Simulation summary

Crystal; System; Functional; Remark; Quadrupole coupling C_Q of ¹¹⁵In [MHz]
amorphous In-Ga-Zn oxide (In:Ga:Zn = 5:1:6); "In atom (bonded to 5 O; 3.95 Å from the defect) at an O vacancy holding one H (charge +1; as H on metal; the missing O was bonded to 2 In and 2 Zn; nearest metals Zn at 2.0 Å, In at 2.3 Å, Zn at 2.4 Å, In at 2.5 Å and Zn at 2.9 Å)"; LAK on r2SCAN geometries; "such values missed their lab check, which had only other elements; a learned potential made the glass"; 265